Computed values

GGA-PBEsol run on H-saturated Si0.5Ge0.5(100)-(2×1) with one H per dimerized surface atom, band of the bend of GeH bonded to three Si (2 modes per cell) at the reacting site before the step Si-H* + Hf(NEtMe)4 → Si-Hf(NEtMe)3* + HNEtMe, simulation cell of 1.2 nm² (remark: not checked against measurements; one random arrangement of the alloy) finished: IR intensity per cell with the field normal to the surface = 0.2 km/mol
rev-vdW-DF2 with HSE06 band edges run on wurtzite CdSe (P63mc), vanadium (V, which isn't a vacancy) on Cd's site, with the pure elements as reservoirs (remark: not checked against measurements) finished: defect formation energy E^f for a mid-gap Fermi level = 0.29 eV, most stable charge state with the Fermi level at midgap = 1 e
HSE06 ΔSCF on r2SCAN geometries run on amorphous gallium-zinc oxide (5:1 Ga:Zn), Ga atom (with a share of the trapped electrons; neighbours O at 1.90, 1.93 and 2.05 Å; nearest metal Ga at 2.49 Å; 1.74 Å from the defect) at an O vacancy (charge 0; the missing O was bonded to 3 Ga; nearest metals Ga at 1.5 Å, Ga at 1.7 Å, Ga at 2.4 Å, Ga at 3.1 Å and Ga at 3.4 Å) (remark: not checked against measurements; a learned potential made the glass) finished: ΔE_B(Ga 2p) with respect to the pristine-film Ga average = -0.28 eV
RPBE run on single Rh atom adsorbed on Re(0001) (remark: the same calculation in r2SCAN+rVV10 missed its lab check on metal adatoms) finished: E_ads (vs. isolated atom, negative = bound) = -4.842 eV
HSE run on Zn substituting for In near the a-HfO2/a-In2O3 interface, 3.1 Å into the a-In2O3 from interface 1 (remark: one site in one model; shallow levels aren't counted; includes a wider rearrangement of the stack) finished: stable defect charge at E_F − E_V = 0, with E_V that of a-In2O3 = 2 e, q(E_F = E_CBM), a-In2O3 = -1 e
LDA + Kubo-Greenwood on PBEsol geometries run on Co (P63/mmc), randomly placed interstitial B atoms, 3.1 per 100 lattice sites, begun with parallel moments, atoms at rest, averaged over directions (remark: not checked against measurements; the extrapolation to zero broadening is over 20% unsure; functionals differ widely on it) finished: spin-up residual resistivity (spin parallel to the initial moments) = 11 μΩ-cm, residual electrical resistivity of the down-spin subband alone (initial moments taken as spin up) = 40 μΩ-cm
ωB97X-D3(BJ) run on transition state of the gas-phase protolysis Si(CH3)4 + CH3C(O)OH → Si(CH3)3(OC(CH3)(O)) + CH4, singlet pathway finished: imag. freq. (abs. value) = 1148 cm^-1, Hirshfeld partial charge summed over the first reactant's atoms = 0.10 e
r2SCAN+rVV10//rev-vdW-DF2 run on reaction NiH(tmeda)Cl* + H* → Ni(tmeda)Cl* + H2* on Al-terminated NiAl(100), tmeda: tetramethylethylenediamine (remark: the same calculation in rev-vdW-DF2 missed its lab check; the saddle has no imaginary mode on a rigid slab) finished: barrier height from the separately adsorbed reactants = 1.84 eV